DFT results

- Rb2NaHoF6 (I4/m), F vacancy, site 4e at 0 0 0.26: r2SCAN with HSE06 band edges unpaired electrons (charge +1) 0.00, unpaired electrons (charge 0) 1, unpaired electrons (charge -1) 0.00
- Hf2ON2 (I4/mmm), N vacancy: r2SCAN with HSE06 band edges (remark: further charges may be stable) unpaired electrons (charge +3) 0.00, unpaired electrons (charge +2) 1, unpaired electrons (charge +1) 0.00
- Mg2VN3 (Cmc21), Ni on Mg's site: r2SCAN with HSE06 band edges (remark: further charges may be stable) unpaired electrons (charge +2) 2, unpaired electrons (charge +1) 3, unpaired electrons (charge 0) 2, unpaired electrons (charge -1) 1
- BiZn₂VO₆ (P-1), point defect Al(Zn), Wyckoff site 2i, x = 0.28, y = 0.91, z = 0.59: r2SCAN with HSE06 band edges (remark: further charges may be stable) unpaired electrons (charge +1) 0.00, unpaired electrons (charge 0) 1
- chalcopyrite copper aluminum disulfide, point defect S(Al): r2SCAN with HSE06 band edges unpaired electrons (charge +1) 0.00, unpaired electrons (charge 0) 1, unpaired electrons (charge -1) 0.00, unpaired electrons (charge -2) 1, unpaired electrons (charge -3) 0.00
- anticotunnite lithium oxide, point defect C(O): r2SCAN with HSE06 band edges (remark: further charges may be stable) unpaired electrons (charge +4) 0.00, unpaired electrons (charge +2) 2, unpaired electrons (charge 0) 2, unpaired electrons (charge -1) 1, unpaired electrons (charge -2) 0.00
- Ca₂CuZn₂P₃ (P6₃/mmc), point defect La(Ca): r2SCAN with HSE06 band edges unpaired electrons (charge +1) 0.00, unpaired electrons (charge 0) 1
- InN (F-43m), interstitial N: r2SCAN with HSE06 band edges (remark: further charges may be stable) unpaired electrons (charge +2) 1, unpaired electrons (charge +1) 2
- 2H-tungsten disulfide, point defect Si(S): r2SCAN+rVV10 with HSE06 band edges unpaired electrons (charge 0) 2, unpaired electrons (charge -1) 1, unpaired electrons (charge -2) 0.00
- SnGeTe₂ (R3m), point defect Ni(Ge): r2SCAN+rVV10 with HSE06 band edges unpaired electrons (charge 0) 2, unpaired electrons (charge -2) 0.00
- B-niobium pentoxide (C2/c), point defect In(Nb): r2SCAN with HSE06 band edges (remark: further charges may be stable) unpaired electrons (charge 0) 0.00, unpaired electrons (charge -1) 1, unpaired electrons (charge -2) 0.00
- C₁₉H₁₃BrO₃S (P-1), point defect Cl(O), Wyckoff site 2i, x = 0.25, y = 0.84, z = 0.4: r2SCAN+rVV10 with HSE06 band edges unpaired electrons (charge +1) 0.00, unpaired electrons (charge 0) 1, unpaired electrons (charge -1) 0.00
- anorthite (CAS2) (P-1), point defect Li(Ca), Wyckoff site 2i, x = 0.19, y = 0.08, z = 0.08: r2SCAN with HSE06 band edges (remark: further charges may be stable) unpaired electrons (charge 0) 1, unpaired electrons (charge -1) 0.00
- TiSn₇O₁₆ (Immm), point defect V(Sn), Wyckoff site 4i, x = 0, y = 0, z = 0.25: r2SCAN with HSE06 band edges unpaired electrons (charge +4) 2, unpaired electrons (charge +3) 1, unpaired electrons (charge +2) 0.00, unpaired electrons (charge +1) 1, unpaired electrons (charge 0) 0.00, unpaired electrons (charge -3) 1
- tetragonal barium titanate, point defect V(Ti): r2SCAN with HSE06 band edges (remark: By its imaginary polar vibration the perfect crystal would distort at 0 K, and these numbers are for the undistorted form) unpaired electrons (charge +2) 0.00, unpaired electrons (charge +1) 1, unpaired electrons (charge -4) 0.00
- BaTe₂O₆ (Cmcm), point defect Cl(O), direct coordinates 0 0.73 0.25, Wyckoff symbol 4c: r2SCAN with HSE06 band edges unpaired electrons (charge +1) 0.00, unpaired electrons (charge 0) 1, unpaired electrons (charge -1) 0.00
- zirconium silicate (ZrSiO₄) (I4₁/amd), point defect Nb(Zr): r2SCAN with HSE06 band edges unpaired electrons (charge +1) 0.00, unpaired electrons (charge 0) 1, unpaired electrons (charge -1) 0.00
- CsTmS₂ (R-3m), point defect P(S): r2SCAN+rVV10 with HSE06 band edges unpaired electrons (charge +3) 0.00, unpaired electrons (charge +2) 1, unpaired electrons (charge +1) 0.00, unpaired electrons (charge 0) 1, unpaired electrons (charge -1) 0.00
- AgBiF4 (P4/mmm), O on F's site: r2SCAN with HSE06 band edges (remark: further charges may be stable) unpaired electrons (charge 0) 1, unpaired electrons (charge -1) 0.00
- 2H-copper indium oxide, point defect V(Cu): r2SCAN with HSE06 band edges unpaired electrons (charge 0) 1, unpaired electrons (charge -1) 0.00
- zinc-blende GeSi, point defect Zn(Si): r2SCAN with HSE06 band edges (remark: further charges may be stable) unpaired electrons (charge 0) 0.00, unpaired electrons (charge -1) 1, unpaired electrons (charge -2) 0.00
- ZnBeGe2N4 (I-4), Be on Ge's site, site 2b at 0 0 0.5: r2SCAN with HSE06 band edges (remark: further charges may be stable) unpaired electrons (charge 0) 2, unpaired electrons (charge -1) 1, unpaired electrons (charge -2) 0.00
- Ca₃AlP₃ (Pnma), point defect Al(P), direct coordinates 0.04 0.25 0.35, Wyckoff symbol 4c: r2SCAN with HSE06 band edges unpaired electrons (charge +2) 0.00, unpaired electrons (charge +1) 1, unpaired electrons (charge 0) 2, unpaired electrons (charge -1) 1
- Sr₄CaO₅ (I4/m), point defect Cr(Ca): r2SCAN with HSE06 band edges (remark: further charges may be stable) unpaired electrons (charge +4) 0.00, unpaired electrons (charge +3) 1, unpaired electrons (charge +2) 2, unpaired electrons (charge +1) 3, unpaired electrons (charge 0) 4